Calculated properties

With PW6B95-D3(BJ)//ωB97X-D3(BJ), we obtain for the product complex for the gas-phase abstraction reaction Ta(CH$_{3}$O)$_{5}$ + NH$_{2}$ → Ta(CH$_{3}$O)$_{4}$(HCHO) + NH$_{3}$ (doublet) (remark: not checked against measurements) an enthalpy at 298 K relative to the separated reactants of -128.1 kJ/mol.